We ran harmonic transition-state theory on r2SCAN+rVV10//rev-vdW-DF2 on the reaction CH3CHCHC* → CH3CCHC* + H* on Rh(100) (remark: the same calculation in rev-vdW-DF2 missed its lab check on barriers) and found that its log10 of the forward rate constant in s⁻¹ (200 °C) is 6.3, its log10 of the forward rate constant in s⁻¹ (300 °C) is 7.5, its log10 of the forward rate constant in s⁻¹ (400 °C) is 8.3 and its log10 of the backward rate constant in s⁻¹ (300 °C, per site at unit coverages) is 6.3.
When the recoil ejection of Mg from the surface of clean MgO(100) after replacing O with 2 Cl at 2.8 nm⁻² (kick along the outward normal to the Mg atom, which has 1 Mg-O and 3 Mg-Cl bonds to the surface and lies 0.40 Å below the highest atom, 1.41 nm² cell at 0 K) is calculated with DFT-r2SCAN (remark: not checked against measurements), the frozen-atom removal energy (to take neutral Mg far away with every atom frozen) is 9.84 eV.
When gaseous RuMe(CO)2 (name: dicarbonyl(methyl)ruthenium) is calculated with G0W0@ωB97X-D3(BJ)//ωB97X-D3(BJ) (remark: not checked against measurements), the binding energy of occupied level 13 (counted from the highest, with levels of like energy grouped) is 34.6 eV.
When one Nb atom on suspended single-layer 1T-TiS2 with a closest-spaced pair of V_S, one per face (where it lands) is calculated with r2SCAN+rVV10 (remark: the spin state depends on the k-mesh), the Hirshfeld moment of Nb is 0.16 μB and the net spin moment is 0.02 μB.
We ran r2SCAN+rVV10 on a 4-atom Fe cluster on bare Si(100), with buckled dimers (p(2×2)) (unreacted with the surface) (remark: this method missed its lab check; an atom lies within the surface; may include a change of the surface itself; the lowest form lies wholly beneath the top layer; the two forms lie at unlike depths, so it's no preference of shape; rests on an intact structure that is metastable against reacting with the surface; its magnetic state differs between methods; the flat form isn't level) and found that its energy of the heaped or upright form less the flat-lying form is 0.24 eV.
When gaseous GaHF (name: fluorohydridogallium) is calculated with binary-encounter-Bethe (BEB) theory on G0W0 levels//ωB97X-D3(BJ) (remark: not checked against measurements), the electron energy at the peak of the ionization cross section is 93 eV.
When a shorted TiC/PbZr0.5Ti0.5O3/TiC ferroelectric capacitor (tetragonal P4mm film, all layers (001)-oriented) (16 cation planes thick, ending in (Zr,Ti)O2 below and PbO above, ordered alloy, rock-salt TiC strained to fit the film, abrupt single-domain model, polarized toward the top interface, at the interface that the polarization points away from) is calculated with r2SCAN+rVV10 (remark: not checked against measurements; the electrode is strained by up to 7.7%), the areal density of contacts from the film's Ti to the electrode's C is 3.1 per nm², the shortest length of contacts from the film's Ti to the electrode's C is 2.51 Å, the mean length of contacts from the film's Ti to the electrode's C is 2.51 Å, the areal density of contacts from the film's Ti to the electrode's Ti is 12.6 per nm², the shortest length of contacts from the film's Ti to the electrode's Ti is 3.08 Å and the mean length of contacts from the film's Ti to the electrode's Ti is 3.09 Å.
We ran DFT-HSE06 on Ni_Zr in monoclinic ZrO2 [P21/c] (charge 0, spin 1, about C1 symmetry, nucleus: Ni with 6 O at 1.86 to 2.18 Å, part of the defect and with the most spin) (remark: not checked against measurements; a lower, rearranged state exists) and found that its quadrupole coupling eQVzz/h of ⁶¹Ni is -29.9 MHz and its field-gradient asymmetry η is 0.25.
When Al2Pt [Fm-3m] (fluorite-type structure, in shear on (001) along [110], other stresses relaxed) is calculated with RPBE (remark: past the first instability in r2SCAN), the true shear stress (at 10.5% shear strain) is 4.36 GPa, the true shear stress (at 14% shear strain) is 5.56 GPa, the true shear stress (at 17.5% shear strain) is 6.43 GPa, the true shear stress (at 21% shear strain) is 6.90 GPa, the true shear stress (at 24.5% shear strain) is 7.61 GPa and the true shear stress (at 28% shear strain) is 8.34 GPa.
We ran PBEsol with spin-orbit coupling on an α-In2Se3-type monolayer of AlGaS2Se (S-Al-Se-Ga-S from the bottom) (the polar form is the one with its fourfold metal below, in the reversed form with its fourfold metal above, on the polar form's lattice) (remark: not checked against measurements) and found that its valence band maximum relative to the vacuum above (at Γ) is -4.836 eV and its conduction band minimum relative to the vacuum above (at Γ) is -3.727 eV.
When an O atom (in HO2; bonded to O, and to Si of the surface) of reacted O2 (turned into HO2 (with H from the slab, on Si)) on β-Si3N4(0001) with 6.0 Si-H and 6.0 NH per nm² (coverage 0.67 per nm²) is calculated with r2SCAN on r2SCAN+rVV10 geometries (remark: other products may be lower; less sure, as electrons probably drifted into a level that the hole pulls down), the Bader charge of O (with the core hole, counting its charge) is -0.48 e and the adsorbate's gain of Bader electrons with the core hole (which overstates the charge transfer) is 0.36.
We ran DFT-HSE06 on vacant O site near the boundary between non-crystalline La2O3 and non-crystalline SiO2 (4.9 Å into the amorphous La2O3 from interface 1, at a site bonded to 4 La) (remark: one site in one model; the carrier is trapped on other atoms nearby; this method missed its lab check) and found that its isotropic La-139 hyperfine coupling of the atom with the most spin (charge state -1) is 148.4 MHz.
We ran HISS on Ca on Ga's site next to a vacancy of Ga in wurtzite GaN [P63mc] (net spin 1 μB at charge -1 and 2 μB at charge -2, in a metastable form at charge -2) (remark: one charge is never the lowest (negative U); the pair isn't bound at some charges; from an extrapolated curve; such barriers missed their lab check, and real ones can be far lower) and found that its classical capture barrier from the configuration-coordinate curves (hole capture at charge -2) is 1.85 eV.
We ran RPBE on r2SCAN geometries on Os_Hf in HfB2 [P6/mmm] (rich limits set by the pure elements or spontaneous vacancies, ignoring other compounds) (remark: not checked against measurements; may not be converged with the cell's size) and found that its solution energy (Hf-rich, Os from bulk Os) is 5.08 eV and its solution energy (B-rich, Os from bulk Os) is 2.14 eV.
We ran r2SCAN on r2SCAN+rVV10 geometries on a C atom (bonded to 3 H and C) of intact adsorbed acetic acid on bare Ta(110) (coverage 0.81 per nm²) (remark: at best metastable, as a reacted form is lower) and found that its Bader charge of C (ground state) is 0.01 e, its Bader charge of C (with the core hole, counting its charge) is -1.14 e and its adsorbate's gain of Bader electrons with the core hole (which overstates the charge transfer) is 0.47.
We ran DFT-r2SCAN on an O atom (neighbours Ga at 1.91 Å (which has 3 O), Ga at 2.06 Å (6 O), In at 2.16 Å (4 O), In at 2.29 Å (6 O); 3.27 Å from the defect) at an O vacancy holding one H (charge -1; as H on metal; the missing O was bonded to 1 In, 2 Ga and 1 Zn; nearest metals Ga at 1.8 Å, In at 1.9 Å, Ga at 2.3 Å, Zn at 2.3 Å and Ga at 3.5 Å) in a-InGaZnO (In:Ga:Zn = 3:2:1) (remark: such values missed their lab check; a learned potential made the glass; metals trap two of the electrons, and in HSE06 such forms are almost never as stable as charge +1) and found that its quadrupole coupling C_Q of ¹⁷O is 2.78 MHz and its field-gradient asymmetry η is 0.24.
We ran DFT-HSE06 on C on O's site next to interstitial K in α-quartz SiO2 [P3221] (in its lowest form at each charge) (remark: the supercell may bias an open shell's anisotropy; not checked against measurements) and found that its lowest principal value of the elastic dipole (positive if it expands the crystal) (charge 0) is 3.0 eV, its middle principal value of the elastic dipole (positive if it expands the crystal) (charge 0) is 3.9 eV and its highest principal value of the elastic dipole (positive if it expands the crystal) (charge 0) is 8.2 eV.
When I bound to the Ti vacancy in TiC [Fm-3m] (I next to 6 C) is calculated with DFT-r2SCAN, the vibrational energy ħω of I in the fixed host (lowest of three modes) is 19 meV, the vibrational energy ħω of I in the fixed host (middle of three modes) is 19 meV and the vibrational energy ħω of I in the fixed host (highest of three modes) is 19 meV.
We ran ωB97M-V//ωB97X-D3(BJ) on an intermediate in the gas-phase ligand-exchange reaction TaF5 + Ga(CH3)3 → Ta(CH3)F4 + Ga(CH3)2F (singlet, with both the old and the new bonds) (remark: not checked against measurements) and found that its enthalpy at 298 K relative to the separated reactants is -62.8 kJ/mol.
We ran DFT-r2SCAN on S at the coincidence interface of Mo(110) with N-terminated WC-type TaN(0001) (substituting for Mo 1.5 Å from the interface plane, one solute atom per 1.05 nm², matched at 15:14 surface cells, rotated by 0.4°, TaN strained by 1.4% and -0.7%) (remark: not checked against measurements; an idealized interface, with no sites tried inside the TaN) and found that its segregation energy from a substitutional site in bulk Mo (negative if bound) is -0.70 eV.
We ran rev-vdW-DF2 on Ni(CH3N(CH3)CH2C(CH3)O) adsorbed on Al-terminated Ni2Al3(10-11) (remark: this method missed its lab check) and found that its formation energy (against Ni(s), CH4(g), H2O(g), NH3(g) and H2(g)) is 2.48 eV.
We ran r2SCAN-D4//ωB97X-D3(BJ) on the gas-phase formation of W(CH3)5I and CH4 from W(CH3)6 and HI by protonolysis (remark: the same calculation in ωB97M-V missed its lab check on activation energies) and found that its activation enthalpy at 298 K (from separated reactants, singlet path) is 32.5 kJ/mol.
When O-site C complexed with added H near the boundary between amorphous Al2O3 and the (001) face of bixbyite In2O3 (0.4 Å into the amorphous Al2O3 from interface 1) is calculated with DFT-HSE06 (remark: one site in one model; the defect moves or rebonds away from this site; the passivant doesn't stay bonded at the defect; a nearby site is lower; a lower state of another sort isn't counted; includes a wider rearrangement of the stack; an unsure charge correction; its depth differs with its charge; not checked against measurements), the binding energy (positive if bound) relative to interstitial H 7.3 Å into the bixbyite In2O3 (Fermi level at the VBM of bixbyite In2O3) is 0.27 eV and the binding energy (positive if bound) relative to interstitial H 7.3 Å into the bixbyite In2O3 (Fermi level at mid-gap of bixbyite In2O3) is 0.27 eV.
We ran DFT-HSE06 on the H_i–F_O complex in θ-Al2O3 (charge -1, spin 1/2, on the O site with 3 Al at a mean 1.83 Å, about C1 symmetry, nucleus: O with 4 Al at 1.80 to 1.97 Å, 1.8 Å from the atom with the most spin) (remark: this charge is never the stable one) and found that its isotropic ¹⁷O hyperfine coupling a is -90.8 MHz, its axial ¹⁷O hyperfine coupling b (A∥ = a + 2b) is -6.47 MHz, its quadrupole coupling eQVzz/h of ¹⁷O is 0.39 MHz, its field-gradient asymmetry η is 0.80, its net spin on the atom (in its Voronoi cell) is 0.055 electrons and its net s spin on the atom (in its PAW sphere) is 0.010 electrons.
We ran r2SCAN+rVV10 on a bilayer of H-MoSeTe (Te-Mo-Se from the bottom) on H-MoSeTe (Se-Mo-Te from the bottom) in AbA AbA stacking (sites lettered from the bottom, anions in capitals) (remark: not checked against measurements) and found that its energy relative to AbA BcB stacking is 68.89 meV per unit cell and its interlayer spacing between the facing atomic planes is 4.286 Å.
When a Zn atom (bonded to 3 O at 1.93 to 2.10 Å and 1 N at 2.04 Å; bonded to the added N; 5.4 Å into the amorphous InGaZn4O7 from the interface) at N on O's site with added H (charge 0; 6.8 Å into the amorphous InGaZn4O7 from the interface) in a stack of a-Al2O3/a-InGaZn4O7 stack is calculated with PBEsol ΔSCF on HSE06 geometries (remark: atoms' shifts narrowly missed their lab check; one small model of the interface; includes a wider rearrangement of the stack), the core-level Zn 2p binding-energy shift (relative to the same atom without the defect) is 0.32 eV, the initial-state part of the Zn 2p shift (relative to the same atom without the defect) is 0.66 eV and the final-state (screening) part of the Zn 2p shift (relative to the same atom without the defect) is -0.34 eV.
We ran DFT-r2SCAN on the Ga interstitial at the a-SiO2/a-InGaZnO4 interface, structural model 2 (7.0 Å into the amorphous InGaZnO4 from interface 2, bonded to 4 O at charge +3, Fermi level at the VBM of amorphous InGaZnO4, against α-Ga) (remark: one site in one model; includes a wider rearrangement of the stack; the defect moves or rebonds away from this site; not converged with the cell's size; not checked against measurements) and found that its formation energy (charge +3) is -5.12 eV.
We ran DFT-r2SCAN on a freestanding 0.8-nm-thick (010)-oriented thin film of Ru2Si [Pnma] (4 atomic layers, 300 K, current along [001]) (remark: not checked against measurements) and found that its ballistic conductance per width (Fermi level shifted by -0.2 eV) is 3.41 G₀/nm, its ballistic conductance per width (Fermi level shifted by -0.1 eV) is 3.09 G₀/nm, its ballistic conductance per width (Fermi level shifted by +0.1 eV) is 3.84 G₀/nm and its ballistic conductance per width (Fermi level shifted by +0.2 eV) is 4.22 G₀/nm.
We ran ωB97M-V//ωB97X-D3(BJ) on an intermediate of the gas-phase ligand exchange HfI4 + Ga(CH3)3 → Hf(CH3)I3 + Ga(CH3)2I (singlet, with both the old and the new bonds, off the path) (remark: not checked against measurements) and found that its enthalpy at 298 K relative to the separated reactants is -40.0 kJ/mol.
When the cleavage of SiH4* into SiH3* and H* on the (111) face of Ni/Si-terminated NiSi predosed with 1.9 Me-amd per square nanometre (1.54 nm² cell, Me-amd: N,N'-dimethylacetamidinate) is calculated with r2SCAN+rVV10//rev-vdW-DF2 (remark: the same calculation in rev-vdW-DF2 missed its lab check on clean surfaces' barriers; the layer rearranges into a higher form than its reference, and a lower one may exist; the search may have missed a lower arrangement of the layer), the reverse activation barrier from the separately adsorbed products is 1.24 eV.
We ran LAK on r2SCAN geometries on an In atom (bonded to 6 O at 2.12 to 2.35 Å) in a-InGaZnO (In:Ga:Zn = 2:1:2) (defect-free, quenched sample 6) (remark: such values missed their lab check, which had only other elements; a learned potential made the glass) and found that its quadrupole coupling C_Q of ¹¹⁵In is 93 MHz.
We ran PBEsol + non-self-consistent spin-orbit coupling on rescaled r2SCAN geometries on a free-standing 2.29 nm thick (100) film of ZrN [Fm-3m] (10 atomic layers, 300 K, current along [011]) (remark: not checked against measurements) and found that its ballistic conductance per width (Fermi level shifted by -0.2 eV) is 28.5 G₀/nm, its ballistic conductance per width (Fermi level shifted by -0.1 eV) is 29.6 G₀/nm, its ballistic conductance per width (Fermi level shifted by +0.1 eV) is 31.4 G₀/nm and its ballistic conductance per width (Fermi level shifted by +0.2 eV) is 32.1 G₀/nm.